Calculated properties

* monoclinic Ca2 Cr1 Nb1 O6(010) slab (P2_1/c), 5.5 Å thick film: HSE12 (remark: not the ground state) E_vac − E_CBM 1.86 eV
* monoclinic ordered Hf0.5Ti0.5S2 (C2/m), nanosheet, 4-layer stack: HSE06+D3 calculated smallest direct gap 1.169 eV
* tetragonal Cs1 Cu4 Se3 (P4/mmm), V_Se^0 center (8-fold site), periodic cell with 32 atoms: LDA D(E) averaged from about 0.4 eV below to about 0.4 eV above E_F 0.575 states/eV per atom
* ScBiGa4Al2N8 (Pm): rSCAN m_h* (harmonic average over directions) 0.815 m_0
* hexagonal Cs2 Ni3 S4 (P6_3/mmc), Br_S center (site 1 of 2), substituted fraction x = 1/16: r²SCAN+rVV10 ΔE_sub 0.81 eV
* monoclinic C1 Ge5 Si1 Sn1 (Cm): PBEsol calculated band gap 0.00 eV
* Cu2MoSe4 (I-42m), sheet, 4 layers: HSE06 E_vac − E_CBM 4.21 eV
* trigonal Ba1 Bi2 O6(10-11) slab (P-31m), 14.8 Å thick film: r²SCAN+rVV10 E_vac − E_CBM 5.33 eV
* cubic perovskite RbUO3: PBEsol magnetization M 0.20 μB per atom
* cubic Ir3 U1 (Pm-3m): MVS D(E) averaged from about 0.2 eV below to about 0.2 eV above E_F 1.393 states/eV per atom, avg. Fermi velocity v_F 2.463 10⁵ m/s
* hexagonal Al3 La1 Ni2 (P6/mmm), Al_Ni^0 center, periodic cell with 54 atoms: r2SCAN D(E) averaged from about 0.4 eV below to about 0.4 eV above E_F 0.571 states/eV per atom
* monoclinic Mg3 O7 Zn4 (C2/m), V_Zn^0 center (site 1 of 2), 42-atom supercell, referenced to the pure elements: mBEEF (remark: doubtful: it includes the strain energy of another functional's geometry) E_f 4.74 eV
* Hf2AgS4 (Fd-3m), Au substituting for Ag, 12.5% Au: optB88-vdW D(E) averaged from about 0.4 eV below to about 0.4 eV above E_F 0.366 states/eV per atom
* LT-TiPtGe, Lu_Pt center, dopant: Lu, 25%: HLE16 (remark: doubtful: the cell's symmetry or starting geometry may have kept it from a lower structure) calculated energy gap between occupied and unoccupied states 0.000 eV
* orthorhombic Ge2 Pt1(110) slab (Pnnm), 12.7 Å thick film: WC E_vac − E_F 4.30 eV
* orthorhombic La4 P3 Sb1 Y2 (Amm2): r2SCAN D(E) averaged from about 0.4 eV below to about 0.4 eV above E_F 0.726 states/eV per atom, alloy formation enthalpy from the P4/mbm parent compounds La2YSb2 and La2YP2 20.93 meV atom⁻¹